| Crystal | Space group | Case | Theory | Remark | Result |
|---|---|---|---|---|---|
| intermetallic Sr₂Ni₃ | P3̄m1 | - | r2SCAN+rVV10 | - | calculated E_g 0.00 eV |
| PtSe₃TaTe | Cm | - | HISS | - | electronic density of states near the Fermi level (within about 0.4 eV) 0.393 states/eV per atom |
| Ir2 Rh1 Te6 | No. 12 | Bi replacing Ir, sublattice concentration 1/12 | DFT-LDA | - | electronic density of states near the Fermi level (within about 0.4 eV) 0.362 states/eV per atom |
| BaPt₂Sb₂ (barium platinum antimonide) | C2/m | (110) slab, 4.8 Å thin film | DFT (PBEsol) | - | electronic density of states near the Fermi level (within about 0.2 eV) 0.517 states/eV per atom |
| intermetallic Ag₂Cu₂Al | P3m1 | Au substituting for Cu (Au_Cu) (site 4 of 4), 25% Au-doped | r2SCAN meta-GGA | - | electronic density of states near the Fermi level (within about 0.4 eV) 0.275 states/eV per atom |
| Ir₃PtGe₄ (iridium platinum germanide) | Pm | Al substituting for Ge (Al_Ge) (next to 4 Ir and 2 Pt), substitution level 1/16 | r2SCAN+SOC | - | electronic density of states near the Fermi level (within about 0.4 eV) 0.373 states/eV per atom |
| CaTlBr₃ (calcium thallium bromide) | - | In substituting for Ca (In_Ca) in a sheet, substitution level 1/6 | HSE06 hybrid DFT | - | a 4.322 angstrom; unit cell dimension b 12.04 angstrom; thickness d from the bottommost to the topmost atom 4.135 angstrom; average distance from the impurity site to the 6 nearest atoms 2.933 angstrom; ΔA_atom/A_atom -0.087 % |
| hexagonal perovskite barium nickel trioxide | - | Br substituting for O (Br_O), 8.33% Br-doped | PBEsol+U | - | net spin magnetic moment per cell 1 μB; largest atomic spin magnetic moment 0.836 μB |
| intermetallic YbCuAl₂ | C2/m | neutral vacant Cu site (Va_Cu) (site 2 of 2), supercell of 36 atoms | HSE06 hybrid DFT | - | electronic density of states near the Fermi level (within about 0.4 eV) 0.365 states/eV per atom |
| RhAgTe₄ (rhodium silver telluride) | P2/m | neutral vacant Te site (Va_Te) (3-fold site), supercell size: 24 atoms, reference: pure elements | MACE-MPA-0 (machine-learned potential) | - | E_f 1.12 eV |
| Hg₂Zn₃Se₅ (mercury zinc selenide) | Cm | Fe substituting for Zn (Fe_Zn) (site 1 of 3), substitution level 1/9 | DFT-LDA | doubtful: the moment doesn't fit the electron count, so bands are partly filled on this k-mesh | net spin magnetic moment per cell 4.222 μB; largest atomic spin magnetic moment 3.515 μB |
| CsUAuSe₃ (cesium uranium gold selenide) | Cmcm | - | DFT (PBEsol) | - | net spin moment 0.33 Bohr magnetons per atom |
| CuInS₂SeSr | Cmc2₁ | - | r2SCAN meta-GGA | - | average Se nearest-neighbor distance 2.529 angstrom |
| intermetallic Au₂CuSn₃ | Cmcm | - | HSE06 hybrid DFT | - | electronic density of states near the Fermi level (within about 0.4 eV) 0.332 states/eV per atom |
| Hf4GeSi | I422 | (100) surface, 9.8 Å film | PET-OMat-S (machine-learned potential) | - | specific surface energy 2.28 J/m2 |
| Pd₃Se₂ (palladium selenide) | R32 | (0001) slab, 13.0 Å thin film | MS1 | - | calculated E_g 0.00 eV |
| ZrSeHI | R3m | sheet, 1 layer | HSE12s | - | calculated minimum vertical band gap 2.642 eV |
| PbSnS₂ (lead tin sulfide) | Pmmn | (010) slab, 11.7 Å thin film | WC | doubtful: it includes the strain energy of another functional's geometry | specific surface energy 0.16 J/m2 |
| Ra₂ZrO₄ (radium zirconium oxide) | I4/mmm | neutral vacant Ra site (Va_Ra), supercell size: 35 atoms, reference: pure elements | optB86b-vdW | doubtful: it includes the strain energy of another functional's geometry | E_f 7.82 eV |
| rutile-type ruthenia | - | - | r2SCAN+rVV10+SOC | - | electronic density of states near the Fermi level (within about 0.4 eV) 0.593 states/eV per atom |
| AlB2-type TiB2 | P6/mmm | Cl substituting for B, 1 in 16 | DFT (PBEsol) | - | electronic density of states near the Fermi level (within about 0.4 eV) 0.338 states/eV per atom |
| delafossite CoO₂Pt | - | F substituting for O (F_O), substitution level 1/14 | r2SCAN+rVV10 | - | substitution energy 1.21 eV |
| SrZn₂F₆ (strontium zinc fluoride) | P3̄1m | (112̄0) slab, 8.0 Å thin film | DFT (PBEsol) | - | ionisation energy 7.75 eV |
| InMnI₃ (indium manganese iodide) | - | slab model of the (110) surface, thickness: approx. 8 Å, indexing: ordered cell, substitution: Cl for outermost I | DFT (PBEsol) | - | ionisation energy 5.66 eV |